Computed values

| Compound | Symmetry | Method | Remark | Incompressibility [GPa] |
|---|---|---|---|---|
| triclinic In2SnTe3S2 | P1 | DFT (r2SCAN) | - | 14 |
| Sr2CoO3 | Immm | rigid-ion Morse (force field) | doubtful: it relaxed to a cell whose proportions differ from the given one's by over 8% | 82 |
| cubic LaYHgZn | F-43m | PET-OMat-S (machine-learned potential) | - | 50 |
| tetragonal BVO4 | I41/amd | DFT (r2SCAN) | - | 281 |
| tetragonal YTi2Fe3 | P4/mmm | PET-OMat-S (machine-learned potential) | - | 136 |
| rhombohedral VZrCN | R-3m | DFT-PBEsol | - | 280 |
| trigonal BaLu2Se3 | P-3m1 | DFT-PBEsol | - | 68 |
| tetragonal Hf3Fe2Ni | P4/mmm | hybrid DFT (HSE06) | - | 169 |